Compound	Symmetry	Method	Mean electron effective mass [electron masses]
Mn(CO3)(SO4)	P21/m	r2SCAN+U+rVV10	0.96